Computed values

| Crystal | System | Method | Remark | Barrier to reach the tetragonal phase [meV per formula unit] |
|---|---|---|---|---|
| polar orthorhombic (Pca2_1) HfO2, Al on 6.25% of cation sites, Gd on 6.25% of cation sites, compensating O vacancies on 3.12% of O sites | cell relaxed to zero stress, single Hf28Al2Gd2O62 SQS, all units switched together via the tetragonal structure | r2SCAN+rVV10 | not checked against measurements; the polar phase is strongly distorted; the tetragonal structure is distorted; the reversed state isn't stable | 9.7 |